Computed values

NH<sub>3</sub>* → NH<sub>2</sub>* + H* on Rh(100)
functional: RPBE//rev-vdW-DF2
remark: not checked against measurements
reaction energy (each species adsorbed separately): 0.01 eV

alpha-Al2O3 (R-3c), Cr on Al's site, charge -1, spin 2, about C1 symmetry, nucleus: Al with 6 O at 1.85 to 1.99 Å, 3.47 Å from the atom with the most spin
functional: HSE06
remark: the isotropic part lacks core polarization
isotropic ²⁷Al hyperfine coupling a: 2.73 MHz
axial ²⁷Al hyperfine coupling b (A∥ = a + 2b): 0.57 MHz

In-Ga-O in the amorphous phase (In:Ga at. ratio 1:5), O atom (bonded to 3 Ga at 1.84 to 2.08 Å) (the higher in coupling of 2 such), quenched, defect-free, sample ID 8
functional: LAK on r²SCAN geometries
remark: such values missed their lab check; a learned potential made the glass
quadrupole coupling C_Q of ¹⁷O: 4.78 MHz

(101) surface of α-cristobalite SiO<sub>2</sub> with 4.9 Q³ silanols/nm², band of the O-H stretch of hydrogen-bonded OH bonded to Hf and Si (one mode per cell) at the reacting site before the step O-HfBr3* + H2S → O-HfBr2(SH)* + HBr (earlier: HfBr4 binds at O-H and loses Br as HBr), A<sub>cell</sub> = 1.6 nm²
functional: r²SCAN+rVV10
remark: not checked against measurements
infrared intensity (per cell, field normal to the surface): 1.3 km/mol

hydroxylated hexagonal La2O3(0001), with 10.0 OH per nm², surface O atom (bonded to 2 H and 2 La; donating 2 H bonds to O; 0.3 Å above the adsorbate-free surface's top heavy atom) beside reacted acetic acid (split into C2H3O2 (on La) and H (on O)), coverage 0.83 per nm²
functional: r²SCAN ΔSCF on r²SCAN+rVV10 geometries
remark: its lab check passed, but had no case like this; one of several forms of this termination; the surface is metastable, as it has a lower form; the substrate's O line converged slowly; other products may be lower
initial-state part of the O 1s shift (relative to the substrate's own line): 2.07 eV

InGaZnO<sub>4</sub> (P2/m), (W<sub>In</sub>–N<sub>O</sub>) defect complex, Ga and Zn ordered in rows, charge +1, spin 1/2, on the In site with 6 O at a mean 2.19 Å and the O site with 1 Ga and 3 In at a mean 2.15 Å, about Cs symmetry, nucleus: O with 1 Zn at 2.02 Å, 1 W at 2.05 Å and 2 In at 2.19 to 2.24 Å, 2.05 Å from the atom with the most spin, mean of 2 alike
functional: r²SCAN on HSE06 geometries
remark: sensitive to the k-mesh; in a test radical the isotropic part was over 25% off the all-electron value
isotropic ¹⁷O hyperfine coupling a: -16.3 MHz
axial ¹⁷O hyperfine coupling b (A∥ = a + 2b): -3.96 MHz

wurtzite AlN with Mg on 8.33% of the cation sites and Si on 8.33% of the cation sites, (0001) film at -1% biaxial strain, one quasi-random Al40Mg4Si4N48 cell, lowest unconstrained path found for polarization reversal in 48 formula units
functional: HSE06 on r²SCAN+rVV10 geometries
calculated band gap (at the transition state): 4.7 eV

gas-phase addition W((CH3)3CN)2(N(CH3)2)2 + H2 → WH((CH3)3CNH)((CH3)3CN)(N(CH3)2)2
functional: ωB97X-D3(BJ)
H-H distance (broken bond, in the product): 3.20 Å
H-H Mayer bond order (broken bond, in the product): 0.00
W-H distance (new bond in the product): 1.72 Å
W-H Mayer bond order (new bond in the product): 0.93
H-N distance (new bond in the product): 1.01 Å
H-N Mayer bond order (new bond in the product): 0.92

gas-phase ligand metathesis of trimethyl(methylcyclopentadienyl)platinum with AlCl₃ giving chlorodimethyl(methylcyclopentadienyl)platinum and Al(CH₃)Cl₂
functional: ωB97X-D3(BJ)
reaction entropy at 298 K and 1 bar: 16.5 J/(mol K)

rutile SnO<sub>2</sub>, (V<sub>Sn</sub>–Nb<sub>Sn</sub>) defect complex, charge -2, spin 1/2, about C1 symmetry, nucleus: O with 2 Sn at 2.06 to 2.10 Å, with the most spin
functional: DD-PBE0 on HSE06 geometries
isotropic ¹⁷O hyperfine coupling a: -49.7 MHz
axial ¹⁷O hyperfine coupling b (A∥ = a + 2b): -133 MHz
quadrupole coupling eQVzz/h of ¹⁷O: -14.2 MHz
net spin on the atom (in its Voronoi cell): 0.910 electrons

amorphous Ga-Zn oxide (Ga:Zn = 1:1), O atom (neighbours Ga at 1.90 Å (which has 4 O), Zn at 1.99 Å (4 O), Zn at 2.15 Å (5 O), Zn at 2.21 Å (4 O); 2.55 Å from the defect) at an O vacancy (charge 0; the missing O was bonded to 2 Ga and 1 Zn; nearest metals Zn at 1.5 Å, Ga at 1.6 Å, Ga at 2.5 Å, Zn at 3.0 Å and Ga at 3.3 Å)
functional: r²SCAN
remark: not checked against measurements; a learned potential made the glass; with the core hole its sign may differ
initial-state O 1s binding-energy shift (relative to its element's mean in the defect-free film): 0.38 eV
initial-state O 1s binding-energy shift (relative to the same atom without the defect): 0.64 eV

F⁻ attack on a Si(OH)<sub>2</sub>F-OSi(OH)<sub>3</sub> cluster representing SiO<sub>2</sub> with Si–O bond rupture in aqueous medium, 6 added explicit waters, c(etchant) = 1 mol/L, along the associative path
functional: PBE0-D3(BJ)/SMD//B3LYP-D4
remark: this method missed its lab check
Gibbs energy barrier at 25 °C (largest rise from the reactants or any minimum reached first): 64.6 kJ/mol
log10 of the Eyring rate per bond in s⁻¹ (25 °C, 1 mol/L of etchant): 1.5

SiH<sub>2</sub>I<sub>2</sub>* → SiH<sub>2</sub>I* + I* on TaSi<sub>2</sub>(10-12), Si-terminated, 3.9 N(CH<sub>3</sub>)<sub>2</sub> nm⁻² precoverage, lateral cell area: 1.53 nm²
functional: harmonic transition-state theory on optB88-vdW//rev-vdW-DF2
remark: the same calculation in rev-vdW-DF2 missed its lab check on clean surfaces' barriers; the layer rearranges into a higher form than its reference, and a lower one may exist; any barrier to entering the layer is left out; only an estimate, as no saddle converged
log10 of the reaction probability per collision from the gas (300 °C, if the layer doesn't block it): -8.2

beta-Si<sub>3</sub>N<sub>4</sub>, (Si<sub>N</sub>–Al<sub>Si</sub>) defect complex, charge +1, spin 1/2, on the N site with 3 Si at a mean 1.73 Å, about C1 symmetry, nucleus: Si with 4 N at 1.71 to 1.76 Å, 4.13 Å from the atom with the most spin
functional: DD-PBE0 on HSE06 geometries
remark: this charge is never the stable one
net spin on the atom (in its Voronoi cell): 0.008 electrons

ordered AlSb<sub>0.75</sub>As<sub>0.25</sub> (P-43m), point defect Co<sub>i</sub>, chemically ordered alloy
functional: DD-RSH-CAM
distance from the Co atom to its nearest neighbour, Al (charge +2): 2.81 Å
distance from the Co atom to its nearest neighbour, Al (charge +1): 2.74 Å
distance from the Co atom to its nearest neighbour, Al (charge 0): 2.74 Å

Si<sub>2</sub>N<sub>2</sub>O, struck Si lattice atom, in sinoite (c < b < a), an atom bonded to 3 N and 1 O in a 200-atom cell at 0 K, recoiling about 3° off a bond toward the bonded neighbour, 3° off-bond, 97° from the c axis, 0.1 Å from the O atom 1.6 Å ahead
functional: r²SCAN molecular dynamics
greatest kinetic energy of any other atom (after a recoil of 11.9 eV): 5.7 eV
greatest kinetic energy of any other atom (after a recoil of 14.3 eV): 7.0 eV
greatest kinetic energy of any other atom (after a recoil of 17.2 eV): 8.8 eV
greatest kinetic energy of any other atom (after a recoil of 20.6 eV): 10.9 eV
greatest kinetic energy of any other atom (after a recoil of 24.8 eV): 13.5 eV
greatest kinetic energy of any other atom (after a recoil of 29.7 eV): 16.7 eV